First-principles data

[G0W0 with spin-orbit coupling] TaAl15Zn6Li2O32 (R-3m, No. 166): theoretical band gap E_g = 4.0 eV